Simulation summary

Q: What does RPBE at r2SCAN's lattice give for a pair made of a carbon-on-silicon antisite defect and a chlorine-for-carbon substitution (C_Si–Cl_C) in 4H-SiC in P6_3mc (4H, q = +1, Cs symmetry)?
A: The interatomic distance d_C–C from the defect C, averaged over 3 adjacent C atoms is 1.592 Å.